Relaxed structures from a DFT study of the ligand transfer F* + BCl3 → Cl* + BFCl2, which hands Cl to a top Ga atom (originally bonded to 5 F) on GaF3(01-12) at its fivefold site

They can include metastable forms and reference structures, such as a clean host or a free molecule. Learned potentials proposed many of the starting structures, and made any amorphous part.

A slab (BCl3F144Ga48), relaxed in r2SCAN+rVV10 with the first 56 atoms held:
196
Lattice="14.2072 0 0 0.9766 14.1736 0 0 0 27.5" pbc="T T F"
F 6.819 0.623 6
F 13.922 0.623 6
F 3.511 4.167 6.001
F 10.614 4.166 6
F 7.306 7.71 6
F 14.411 7.71 6
F 3.999 11.253 6
F 11.103 11.253 6
F 2.131 0.551 7.268
F 9.235 0.551 7.268
F 4.355 1.89 7.332
F 11.459 1.89 7.331
F 5.927 4.095 7.269
F 13.031 4.095 7.268
F 1.047 5.433 7.332
F 8.151 5.433 7.331
F 2.62 7.638 7.269
F 9.723 7.638 7.268
F 4.843 8.977 7.332
F 11.947 8.977 7.331
F 6.415 11.182 7.269
F 13.519 11.181 7.269
F 1.536 12.52 7.332
F 8.639 12.52 7.331
Ga 0.254 0.226 7.605
Ga 7.357 0.226 7.605
Ga 4.05 3.77 7.606
Ga 11.153 3.77 7.605
Ga 0.742 7.313 7.606
Ga 7.846 7.313 7.605
Ga 4.538 10.857 7.605
Ga 11.642 10.857 7.605
Ga 3.792 0.278 8.02
Ga 10.896 0.278 8.02
Ga 0.484 3.821 8.02
Ga 7.588 3.821 8.02
Ga 4.28 7.365 8.02
Ga 11.384 7.365 8.02
Ga 0.973 10.908 8.02
Ga 8.076 10.908 8.02
F 7.137 2.047 8.249
F 14.241 2.047 8.249
F 2.252 3.317 8.225
F 9.355 3.317 8.225
F 3.829 5.591 8.25
F 10.933 5.591 8.249
F 6.048 6.86 8.226
F 13.151 6.86 8.225
F 7.626 9.134 8.249
F 14.729 9.134 8.25
F 2.74 10.403 8.225
F 9.844 10.403 8.225
F 4.318 12.678 8.249
F 11.421 12.678 8.249
F 6.536 13.947 8.225
F 13.639 13.947 8.225
F 4.573 3.449 9.466
F 11.674 3.44 9.461
F 1.27 6.982 9.46
F 8.368 6.989 9.467
F 5.063 10.534 9.462
F 12.128 10.562 9.511
F 1.753 14.078 9.464
F 8.853 14.083 9.467
F 3.418 0.882 9.709
F 10.521 0.865 9.714
F 7.215 4.426 9.709
F 14.324 4.416 9.715
F 3.913 7.965 9.712
F 10.988 7.977 9.696
F 7.722 11.518 9.709
F 14.815 11.506 9.71
F 11.908 5.776 10.838
F 13.365 7.958 10.84
F 2.954 11.515 10.848
F 5.764 0.896 10.857
F 12.869 0.883 10.851
F 1.013 2.243 10.882
F 8.116 2.249 10.872
F 2.462 4.431 10.865
F 9.566 4.436 10.861
F 4.815 5.789 10.872
F 6.266 7.978 10.874
F 1.524 9.315 10.866
F 8.607 9.33 10.868
F 10.071 11.523 10.946
F 5.298 12.877 10.871
F 12.4 12.86 10.936
Ga 0.463 0.462 11.216
Ga 7.568 0.472 11.22
Ga 4.266 4.013 11.217
Ga 11.368 4.003 11.212
Ga 0.966 7.55 11.208
Ga 8.069 7.558 11.22
Ga 4.753 11.099 11.213
Ga 11.871 11.087 11.324
Ga 11.617 7.548 11.429
Ga 4.024 0.476 11.479
Ga 11.126 0.468 11.484
Ga 0.722 4.012 11.492
Ga 7.822 4.02 11.478
Ga 4.519 7.561 11.481
Ga 1.217 11.093 11.477
Ga 8.308 11.11 11.478
F 2.216 0.054 11.824
F 9.312 0.063 11.835
F 3.732 2.306 11.839
F 10.83 2.304 11.831
F 6.015 3.603 11.832
F 13.115 3.6 11.829
F 0.426 5.846 11.837
F 7.531 5.849 11.838
F 2.71 7.131 11.828
F 9.817 7.135 11.834
F 4.221 9.387 11.839
F 13.64 10.625 11.814
F 6.496 10.677 11.808
F 0.918 12.922 11.835
F 7.999 12.942 11.833
F 11.326 9.345 11.858
F 0.099 1.102 12.98
F 7.193 1.126 12.984
F 3.904 4.657 12.984
F 11.007 4.651 12.987
F 0.577 8.177 12.983
F 7.743 8.188 13.005
F 4.38 11.735 12.98
F 11.621 11.614 13.131
F 4.559 0.137 13.236
F 11.679 0.165 13.228
F 8.365 3.686 13.236
F 12.141 7.125 13.181
F 5.08 7.222 13.232
F 1.77 10.734 13.224
F 8.802 10.751 13.222
F 1.253 3.698 13.255
F 9.571 1.071 14.442
F 11.99 2.443 14.449
F 13.384 4.595 14.428
F 2.988 8.123 14.388
F 6.743 11.685 14.405
F 2.046 13.059 14.424
F 2.471 1.018 14.458
F 4.855 2.447 14.463
F 6.277 4.577 14.469
F 1.562 5.988 14.5
F 8.653 6 14.453
F 12.393 9.406 14.457
F 5.362 9.53 14.486
F 13.899 11.608 14.451
F 9.114 13.095 14.456
Ga 0.669 0.672 14.666
Ga 7.776 0.715 14.671
Ga 4.473 4.239 14.671
Ga 11.595 4.222 14.665
Ga 1.201 7.791 14.657
Ga 8.243 7.781 14.713
F 10.094 8.073 14.717
Ga 4.958 11.332 14.67
Ga 11.927 7.688 14.982
Ga 12.121 11.263 14.954
Ga 4.274 0.682 15.096
Ga 11.377 0.685 15.082
Ga 0.964 4.219 15.144
Ga 8.083 4.228 15.089
Ga 4.766 7.769 15.085
Ga 1.47 11.308 15.079
Ga 8.53 11.329 15.072
F 13.741 7.322 15.347
F 10.327 10.842 15.26
F 13.238 0.223 15.367
F 6.13 0.272 15.374
F 0.502 2.356 15.405
F 7.618 2.392 15.44
F 2.827 3.78 15.365
F 9.951 3.815 15.367
F 4.3 5.916 15.421
F 6.605 7.308 15.398
F 1.032 9.438 15.447
F 8.051 9.461 15.416
F 3.324 10.856 15.352
F 4.797 13.004 15.438
F 11.843 13.067 15.379
F 11.458 5.918 15.458
F 3.915 1.274 16.693
F 11.051 1.317 16.673
F 7.776 4.827 16.694
F 4.355 8.32 16.683
F 1.209 11.916 16.689
F 8.138 11.888 16.672
F 11.769 8.128 16.84
Cl 0.506 4.836 17.139
Cl 12.613 10.733 17.154
F 10.152 9.557 17.589
B 11.422 9.229 17.784
Cl 11.973 8.807 19.411

A slab (BCl3F144Ga48), relaxed in r2SCAN+rVV10 with the first 56 atoms held:
196
Lattice="14.2072 0 0 0.9766 14.1736 0 0 0 27.5" pbc="T T F"
F 6.819 0.623 6
F 13.922 0.623 6
F 3.511 4.167 6.001
F 10.614 4.166 6
F 7.306 7.71 6
F 14.411 7.71 6
F 3.999 11.253 6
F 11.103 11.253 6
F 2.131 0.551 7.268
F 9.235 0.551 7.268
F 4.355 1.89 7.332
F 11.459 1.89 7.331
F 5.927 4.095 7.269
F 13.031 4.095 7.268
F 1.047 5.433 7.332
F 8.151 5.433 7.331
F 2.62 7.638 7.269
F 9.723 7.638 7.268
F 4.843 8.977 7.332
F 11.947 8.977 7.331
F 6.415 11.182 7.269
F 13.519 11.181 7.269
F 1.536 12.52 7.332
F 8.639 12.52 7.331
Ga 0.254 0.226 7.605
Ga 7.357 0.226 7.605
Ga 4.05 3.77 7.606
Ga 11.153 3.77 7.605
Ga 0.742 7.313 7.606
Ga 7.846 7.313 7.605
Ga 4.538 10.857 7.605
Ga 11.642 10.857 7.605
Ga 3.792 0.278 8.02
Ga 10.896 0.278 8.02
Ga 0.484 3.821 8.02
Ga 7.588 3.821 8.02
Ga 4.28 7.365 8.02
Ga 11.384 7.365 8.02
Ga 0.973 10.908 8.02
Ga 8.076 10.908 8.02
F 7.137 2.047 8.249
F 14.241 2.047 8.249
F 2.252 3.317 8.225
F 9.355 3.317 8.225
F 3.829 5.591 8.25
F 10.933 5.591 8.249
F 6.048 6.86 8.226
F 13.151 6.86 8.225
F 7.626 9.134 8.249
F 14.729 9.134 8.25
F 2.74 10.403 8.225
F 9.844 10.403 8.225
F 4.318 12.678 8.249
F 11.421 12.678 8.249
F 6.536 13.947 8.225
F 13.639 13.947 8.225
F 4.571 3.449 9.467
F 11.673 3.439 9.462
F 1.269 6.985 9.462
F 8.369 6.986 9.463
F 5.065 10.533 9.462
F 12.129 10.564 9.512
F 1.755 14.081 9.463
F 8.853 14.082 9.468
F 3.422 0.883 9.709
F 10.521 0.865 9.714
F 7.215 4.423 9.711
F 14.323 4.416 9.715
F 3.91 7.965 9.711
F 10.983 7.983 9.691
F 7.726 11.515 9.712
F 14.815 11.508 9.709
F 12.871 0.886 10.849
F 11.903 5.775 10.828
F 13.365 7.964 10.833
F 2.957 11.517 10.848
F 5.768 0.893 10.861
F 1.014 2.248 10.883
F 8.116 2.246 10.877
F 2.46 4.432 10.868
F 9.563 4.433 10.863
F 4.812 5.787 10.873
F 6.261 7.972 10.863
F 1.522 9.318 10.867
F 8.609 9.328 10.869
F 10.071 11.521 10.947
F 5.302 12.876 10.869
F 12.401 12.859 10.94
Ga 0.465 0.466 11.216
Ga 7.571 0.468 11.223
Ga 4.265 4.012 11.218
Ga 11.366 4.004 11.213
Ga 0.963 7.554 11.213
Ga 8.065 7.555 11.213
Ga 4.757 11.099 11.213
Ga 11.871 11.086 11.325
Ga 11.616 7.548 11.418
Ga 4.026 0.474 11.48
Ga 11.129 0.469 11.483
Ga 0.719 4.017 11.494
Ga 7.821 4.017 11.481
Ga 4.515 7.56 11.48
Ga 1.218 11.097 11.475
Ga 8.313 11.105 11.484
F 2.218 0.055 11.822
F 9.316 0.06 11.836
F 3.733 2.304 11.84
F 10.829 2.305 11.832
F 6.014 3.601 11.832
F 13.112 3.606 11.833
F 0.421 5.85 11.835
F 7.53 5.847 11.839
F 2.707 7.134 11.83
F 9.814 7.132 11.823
F 4.225 9.387 11.838
F 13.64 10.63 11.815
F 6.502 10.676 11.812
F 0.916 12.926 11.829
F 8.006 12.936 11.842
F 11.325 9.344 11.854
F 0.104 1.113 12.977
F 7.2 1.115 12.989
F 3.901 4.653 12.986
F 11.002 4.657 12.988
F 0.578 8.18 12.991
F 7.715 8.189 12.989
F 4.395 11.734 12.98
F 11.604 11.611 13.134
F 4.564 0.134 13.235
F 11.686 0.169 13.227
F 8.364 3.682 13.241
F 12.171 7.114 13.155
F 5.065 7.219 13.232
F 1.778 10.735 13.217
F 8.819 10.744 13.234
F 1.24 3.712 13.261
F 9.576 1.07 14.439
F 2.975 8.12 14.416
F 12.414 9.423 14.414
F 13.909 11.629 14.426
F 6.759 11.661 14.424
F 2.059 13.073 14.376
F 2.481 1.029 14.462
F 4.86 2.442 14.47
F 11.974 2.454 14.457
F 6.274 4.571 14.463
F 13.371 4.605 14.457
F 1.531 6.004 14.514
F 8.654 5.989 14.459
F 10.089 8.074 14.545
F 5.365 9.52 14.484
F 9.133 13.081 14.479
Ga 0.678 0.677 14.661
Ga 7.786 0.704 14.675
Ga 4.47 4.234 14.673
Ga 11.581 4.237 14.672
Ga 1.18 7.808 14.68
Ga 8.241 7.771 14.684
Ga 4.967 11.323 14.671
Ga 11.906 7.712 14.932
Ga 12.135 11.259 14.948
Ga 4.281 0.674 15.097
Ga 11.382 0.683 15.08
Ga 8.074 4.221 15.095
Ga 4.761 7.764 15.089
Ga 1.477 11.332 15.064
Ga 8.552 11.312 15.081
Ga 0.96 4.224 15.155
F 10.35 10.812 15.325
F 3.328 10.854 15.344
F 13.244 0.226 15.356
F 6.139 0.257 15.371
F 0.503 2.359 15.408
F 7.624 2.382 15.444
F 2.824 3.778 15.36
F 9.947 3.825 15.387
F 4.297 5.911 15.423
F 11.433 5.952 15.447
F 6.606 7.303 15.379
F 13.703 7.355 15.359
F 8.094 9.431 15.438
F 1.026 9.467 15.449
F 4.806 12.998 15.433
F 11.843 13.062 15.367
F 3.935 1.25 16.701
F 11.055 1.291 16.678
F 7.751 4.823 16.694
F 4.379 8.313 16.693
F 11.496 8.34 16.699
F 8.156 11.848 16.689
F 1.268 12.005 16.657
Cl 12.732 10.805 17.132
Cl 0.53 4.848 17.152
B 12.088 9.033 17.876
Cl 13.514 8.159 18.474
F 11.103 9.315 18.707

A slab (ClF143Ga48), relaxed in r2SCAN+rVV10 with the first 56 atoms held:
192
Lattice="14.2072 0 0 0.9766 14.1736 0 0 0 27.5" pbc="T T F"
F 6.819 0.623 6
F 13.922 0.623 6
F 3.511 4.167 6.001
F 10.614 4.166 6
F 7.306 7.71 6
F 14.411 7.71 6
F 3.999 11.253 6
F 11.103 11.253 6
F 2.131 0.551 7.268
F 9.235 0.551 7.268
F 4.355 1.89 7.332
F 11.459 1.89 7.331
F 5.927 4.095 7.269
F 13.031 4.095 7.268
F 1.047 5.433 7.332
F 8.151 5.433 7.331
F 2.62 7.638 7.269
F 9.723 7.638 7.268
F 4.843 8.977 7.332
F 11.947 8.977 7.331
F 6.415 11.182 7.269
F 13.519 11.181 7.269
F 1.536 12.52 7.332
F 8.639 12.52 7.331
Ga 0.254 0.226 7.605
Ga 7.357 0.226 7.605
Ga 4.05 3.77 7.606
Ga 11.153 3.77 7.605
Ga 0.742 7.313 7.606
Ga 7.846 7.313 7.605
Ga 4.538 10.857 7.605
Ga 11.642 10.857 7.605
Ga 3.792 0.278 8.02
Ga 10.896 0.278 8.02
Ga 0.484 3.821 8.02
Ga 7.588 3.821 8.02
Ga 4.28 7.365 8.02
Ga 11.384 7.365 8.02
Ga 0.973 10.908 8.02
Ga 8.076 10.908 8.02
F 7.137 2.047 8.249
F 14.241 2.047 8.249
F 2.252 3.317 8.225
F 9.355 3.317 8.225
F 3.829 5.591 8.25
F 10.933 5.591 8.249
F 6.048 6.86 8.226
F 13.151 6.86 8.225
F 7.626 9.134 8.249
F 14.729 9.134 8.25
F 2.74 10.403 8.225
F 9.844 10.403 8.225
F 4.318 12.678 8.249
F 11.421 12.678 8.249
F 6.536 13.947 8.225
F 13.639 13.947 8.225
F 4.571 3.446 9.466
F 11.674 3.448 9.466
F 1.264 6.989 9.464
F 8.367 6.991 9.466
F 5.059 10.534 9.466
F 12.163 10.534 9.466
F 1.753 14.077 9.465
F 8.855 14.078 9.466
F 3.422 0.876 9.712
F 10.524 0.877 9.711
F 7.219 4.421 9.711
F 14.328 4.413 9.716
F 3.911 7.965 9.711
F 11.012 7.964 9.711
F 7.705 11.508 9.711
F 14.81 11.507 9.711
F 5.772 0.884 10.862
F 12.875 0.884 10.86
F 1.019 2.24 10.884
F 8.12 2.241 10.876
F 2.463 4.426 10.868
F 9.567 4.429 10.863
F 4.813 5.784 10.872
F 11.915 5.785 10.875
F 6.26 7.972 10.862
F 13.362 7.972 10.86
F 1.505 9.327 10.872
F 8.608 9.328 10.875
F 2.952 11.513 10.863
F 10.054 11.516 10.86
F 5.301 12.869 10.876
F 12.404 12.872 10.875
Ga 0.472 0.464 11.218
Ga 7.575 0.466 11.22
Ga 4.267 4.008 11.219
Ga 11.372 4.009 11.22
Ga 0.96 7.551 11.216
Ga 8.063 7.552 11.22
Ga 4.755 11.094 11.221
Ga 11.859 11.097 11.219
Ga 4.029 0.469 11.482
Ga 11.132 0.472 11.481
Ga 0.723 4.012 11.497
Ga 7.825 4.014 11.482
Ga 4.517 7.555 11.481
Ga 11.62 7.558 11.479
Ga 1.209 11.098 11.481
Ga 8.313 11.101 11.481
F 2.22 0.046 11.826
F 9.324 0.05 11.827
F 3.736 2.297 11.841
F 10.837 2.299 11.839
F 6.016 3.592 11.826
F 13.118 3.591 11.828
F 0.425 5.844 11.839
F 7.53 5.843 11.84
F 2.709 7.134 11.824
F 9.81 7.138 11.827
F 4.223 9.384 11.841
F 11.324 9.387 11.837
F 6.504 10.679 11.827
F 13.606 10.679 11.825
F 0.916 12.927 11.839
F 8.019 12.929 11.84
F 0.103 1.091 12.987
F 7.211 1.1 12.991
F 3.907 4.646 12.986
F 11.006 4.643 12.991
F 0.597 8.188 12.984
F 7.699 8.188 12.991
F 4.389 11.727 12.991
F 11.491 11.733 12.987
F 4.57 0.125 13.235
F 11.67 0.132 13.236
F 8.364 3.673 13.237
F 5.062 7.213 13.234
F 12.151 7.217 13.235
F 1.746 10.753 13.236
F 8.851 10.759 13.236
F 1.251 3.683 13.255
F 2.481 1.005 14.447
F 13.382 4.565 14.442
F 2.973 8.101 14.438
F 6.762 11.644 14.449
F 13.866 11.645 14.447
F 9.585 1.018 14.455
F 4.864 2.431 14.471
F 11.965 2.438 14.482
F 6.277 4.561 14.453
F 1.552 5.972 14.48
F 8.654 5.981 14.475
F 10.071 8.108 14.466
F 5.346 9.519 14.479
F 12.444 9.525 14.468
F 2.04 13.053 14.48
F 9.142 13.066 14.474
Ga 0.679 0.677 14.674
Ga 7.784 0.69 14.682
Ga 4.476 4.228 14.675
Ga 11.581 4.236 14.682
Ga 1.174 7.773 14.672
Ga 8.268 7.777 14.682
Ga 4.961 11.317 14.682
Ga 12.064 11.323 14.678
Ga 4.282 0.67 15.094
Ga 11.387 0.673 15.098
Ga 0.963 4.221 15.147
Ga 8.079 4.216 15.097
Ga 4.77 7.754 15.094
Ga 11.874 7.764 15.095
Ga 1.458 11.293 15.098
Ga 8.564 11.303 15.096
F 13.727 7.329 15.347
F 6.138 0.239 15.373
F 13.24 0.228 15.367
F 0.518 2.35 15.422
F 7.626 2.365 15.436
F 2.831 3.767 15.357
F 9.934 3.785 15.372
F 4.312 5.902 15.432
F 11.423 5.911 15.437
F 6.623 7.323 15.375
F 1.014 9.442 15.436
F 8.11 9.451 15.437
F 3.315 10.867 15.374
F 10.42 10.871 15.372
F 4.807 12.992 15.437
F 11.907 12.996 15.434
F 3.921 1.241 16.697
F 11.035 1.237 16.704
F 7.722 4.785 16.701
F 4.403 8.319 16.697
F 11.547 8.321 16.71
F 1.079 11.844 16.703
F 8.202 11.87 16.698
Cl 0.541 4.843 17.146
